Simulation summary

With PBEsol, we obtain for V2Nb3Ta2C7 in R3m, No. 160 a mean atomic volume of 10.4 A^3/atom.